{"formula": "Pt3TeSSe4", "sg": "Cm", "case": "neutral S-on-Se antisite (site 2 of 4), 27-atom cell", "xc": "PBEsol", "mean outward relaxation of the nearest neighbours around the defect [Å]": -0.030, "maximum host-atom displacement [Å]": 0.042}
{"formula": "HfSnGe2O8", "sg": "C2", "case": "neutral Hf_Ge (site 1 of 2), supercell size: 24 atoms", "xc": "r2SCAN", "mean outward relaxation of the nearest neighbours around the defect [Å]": 0.203, "maximum host-atom displacement [Å]": 0.390}
{"formula": "Ba2NbTiO6", "sg": "P4/mmm", "case": "neutral Vac_O (next to 1 Nb and 1 Ti), supercell size: 30 atoms", "xc": "PBEsol", "mean outward relaxation of the nearest neighbours around the defect [Å]": 0.056, "maximum host-atom displacement [Å]": 0.069}
{"formula": "ordered Mg0.5Zn0.5Te", "sg": "P3m1", "case": "neutral Te_Zn, supercell size: 36 atoms", "xc": "PBEsol", "mean outward relaxation of the nearest neighbours around the defect [Å]": 0.316, "maximum host-atom displacement [Å]": 0.425}